{"formula": "180° domain wall parallel to (10-10) in Al0.741Zn0.130Ti0.130N (wurtzite, P6_3mc)", "case": "IDB* (zigzag) domain wall, one random supercell of 216 sites, no configurational averaging", "xc": "r²SCAN+rVV10", "remark": "not checked against measurements", "wall energy [mJ/m²]": 200, "mean barrier for the wall to move one step, held flat [mJ/m²]": 387}
{"formula": "180° domain wall parallel to (21-30) in AgI (wurtzite, P6_3mc)", "case": "kinked IDB*, kink spacing 2½ cells, migrating by kink motion, +3% biaxial strain perpendicular to the polar axis", "xc": "r2SCAN meta-GGA", "remark": "not checked against measurements; the functionals may have ended in unlike forms of the wall", "wall energy [mJ/m²]": 29.1}
{"formula": "180° domain wall on the (010) plane of Pca2_1 ZrO2", "case": "Pbca-type wall configuration (polar layers in register, tetragonal pattern reversed) at a biaxial strain of -1% across the polar axis", "xc": "HSE06 on r²SCAN+rVV10 geometries", "remark": "not checked against measurements", "wall energy [mJ/m²]": -25}